DFT results

* monoclinic LiScZrCoCu2Al3 [Pm, #6]: PBEsol (remark: doubtful: the cell and its end members may not have kept one structure) formation energy referenced to the Amm2 phases of Sc2ZrCoCu2Al3 and Li2ZrCoCu2Al3 26.86 meV per atom